First-principles data

## orthorhombic In3Ga3PSb5 (Pmm2), biaxial ε∥ = -1.2%, (001) plane
DFT-r2SCAN results
remark: doubtful
elastic strain energy: -4.792 meV/atom

## rhombohedral Mg2Hg3Zn2Te7 (R3m), biaxial ε∥ = -0.75%, (10-10) plane
SevenNet-0+D3(BJ) (machine-learned potential) results
elastic strain energy: 0.565 meV/atom
direction-averaged in-plane stress σip (positive for tension): -0.360 GPa